## Na3Ag2CoO4 (Pmn21)
PBE+U results
total magnetic moment per atom: 0.00 μB/atom

## A15 V3Ir (No. 223)
DFT (PBE) results
N(E) within ~0.2 eV of EF: 0.658 states/eV per atom

## Mg2Cu3O5 (No. 44)
r²SCAN+rVV10 results
max. atomic spin moment ms: 0.638 Bohr magnetons

## Ta2O5 (Pmmn), +2.25% uniaxial strain along [010]
DFT (PBEsol) results
longest Ta bond length in the first coordination shell: 2.245 angstrom
average transverse strain: -0.647 %